Computed values

HfPd (Pmma, No. 51), with the lattice vectors of TiPd by DFT (LDA) => electronic DOS in a window of about ±0.4 eV centered on the Fermi energy 0.704 states/eV per atom
NbW2MoS8 (Pmm2, No. 25), [001]–[100] shear strain: +3.6% by r2SCAN+D3(BJ) => electronic DOS in a window of about ±0.4 eV centered on the Fermi energy 0.266 states/eV per atom, total energy per atom referenced to zero strain 6.299 meV atom⁻¹, shear stress τ 3.096 GPa